Simulation summary

- gas-phase dissociation YH(vinyl)2 → YH(vinyl) + C2H3: PBE0-D3(BJ)//ωB97X-D3(BJ) (remark: not checked against measurements) bond cleavage energy at 0 K 3.40 eV